DFT results

At the DFT-r2SCAN level, the (100) surface of FePdNi4 (space group C2/m) (11.3 Å film) shows a net spin moment of 1.09 μB per atom.
According to PBEsol+SOC, Cr1 Cs1 Te2 (space group R-3m) has a net spin moment of 0.75 μB per atom.
At the HSEsol level, the (110) surface of CoPtNi2 (space group P4mm) (3.7 Å film) shows a net spin moment of 1.11 μB per atom.
At the BEEF-vdW level, Sc5MnCu4 (space group P4/mmm) shows a net spin moment of 0.27 μB per atom.
According to DFT-r2SCAN, the F5 K2 Ti1(100) surface (space group Immm) (8.0 Å film) has a net spin moment of 0.12 μB per atom.
According to DFT-r2SCAN, the Co1 Cu4 Ni3(11-20) surface (space group R3m) (6.2 Å film) has a net spin moment of 0.52 μB per atom.
According to DFT-HSE06, Fe1 Mn1 S3 (space group P2<sub>1</sub>/m) has a net spin moment of 1.01 μB per atom.
At the DFT-HSE06 level, the (001) surface of Pt5Ni4 (space group C2/m) (7.6 Å film) shows a net spin moment of 0.73 μB per atom.
According to BEEF-vdW, the Co1 Pt2 W1(100) surface (space group I4/mmm) (7.5 Å film) has a net spin moment of 0.33 μB per atom.
At the DFT-PBEsol level, Ba6 N6 O1 Os2 (space group R-3) shows a net spin moment of 0.08 μB per atom.
According to HISS, the Al3 Mn4 Ta1(110) surface (space group P4/mmm) (4.2 Å film) has a net spin moment of 1.70 μB per atom.
At the DFT-PBEsol level, CuAl<sub>2</sub>O<sub>4</sub> spinel shows a net spin moment of 0.14 μB per atom.
According to DFT (LDA), the Co3 Fe1 Pd3(100) surface (space group Imm2) (4.0 Å film) has a net spin moment of 1.39 μB per atom.
At the DFT (LDA) level, a sheet of Cu2MoCl6 (space group R-3) (2 layers) shows a net spin moment of 0.22 μB per atom.
According to DFT-PBEsol, Co1 Cr1 P1 (space group Pnma) has a net spin moment of 0.44 μB per atom.
At the DFT-PBEsol level, the Fe3 Mn1 Pd1 Pt1(110) surface (space group Pmm2) (4.3 Å film) shows a net spin moment of 2.21 μB per atom.
According to DFT-PBEsol, the Fe4 Sn2 U1(100) surface (space group P4<sub>2</sub>/mnm) (7.1 Å film) has a net spin moment of 0.73 μB per atom.
According to DFT (LDA), the Co1 Ga1 Mn1 Pt1(110) surface (space group F-43m) (6.3 Å film) has a net spin moment of 1.12 μB per atom.
At the HISS level, the Ag1 Cu1 F6(11-20) surface (space group R-3) (10.5 Å film) shows a net spin moment of 0.00 μB per atom.
At the AM05 level, FeMnPtPd2Ni3 (space group Pm) shows a net spin moment of 1.19 μB per atom.
At the DFT (LDA) level, the (100) surface of Co2NiAl (space group I-4m2) (5.4 Å film) shows a net spin moment of 0.69 μB per atom.
At the DFT (LDA) level, the (010) surface of MnAl2 (space group Fddd) (3.9 Å film) shows a net spin moment of 0.90 μB per atom.
At the HSE06+D3 level, a 2D slab of CoC<sub>4</sub>N<sub>2</sub>H<sub>8</sub>O<sub>4</sub> (space group C2/m) (2 layers) shows a net spin moment of 0.16 μB per atom.
At the DFT-r2SCAN level, the Ga2 Mg6 Mn1(10-10) surface (space group P-62m) (20.8 Å film) (remark: not the ground state) shows a net spin moment of 0.43 μB per atom.